Computed values

r²SCAN predicts that a Ga atom (bonded to 5 O; 3.63 Å from the defect) at an O vacancy holding two H (charge 0; as two H on metals; the missing O was bonded to 3 Ga; nearest metals Ga at 1.9 Å, Ga at 2.0 Å, Ga at 2.1 Å, Ga at 3.7 Å and Ga at 3.9 Å) in amorphous In-Ga oxide (In:Ga = 1:5) (remark: such values missed their lab check; a learned potential made the glass) has a quadrupole coupling C_Q of ⁷¹Ga of 12.5 MHz and a field-gradient asymmetry η of 0.47.